{"formula": "Ba₂CaB₂O₆", "sg": "C2/m", "case": "(1 0 0) facet, film 12.6 angstroms in thickness", "xc": "MACE-MPA-0 (machine-learned potential)", "specific surface energy [J/m²]": 0.93}
{"formula": "HfSSe", "case": "neutral Se-on-S antisite in a sheet, 36-atom cell", "xc": "HSE06", "EA [eV]": 4.95}
{"formula": "Ga₂AlAs₃", "sg": "Imm2", "case": "(0 1 0) facet, film 6.0 angstroms in thickness", "xc": "optB88-vdW", "remark": "doubtful: it includes the strain energy of another functional's geometry", "specific surface energy [J/m²]": 0.78}
{"formula": "IrCoAl₂", "case": "(110) film, thickness ≈ 8 Å, Ti substituted for the outermost Al", "xc": "PBEsol", "density of states N(E) averaged over approximately EF ± 0.2 eV [states/eV per atom]": 0.788}
{"formula": "titanium monosilicide", "sg": "Cmmm", "case": "(0 1 0) facet, film 12.6 angstroms in thickness", "xc": "PBEsol", "workfunction [eV]": 3.41}
{"formula": "magnesium metagermanate", "sg": "R32", "case": "point defect Ge_Mg×, 40-atom supercell, referenced to the pure elements", "xc": "PBE", "defect formation enthalpy ΔHf [eV]": 5.20}
{"formula": "β-gallium sesquioxide", "sg": "C2/m", "xc": "HSE06@PBE", "theoretical smallest valence-to-conduction band gap at the same k-point [eV]": 3.700, "experimental value": "smallest direct gap 4.9 eV (β, ARPES)"}
{"formula": "In₂PAs", "sg": "P3m1", "case": "(11-20) facet, film 6.3 angstroms in thickness", "xc": "HSE06@PBE", "EA [eV]": 4.02}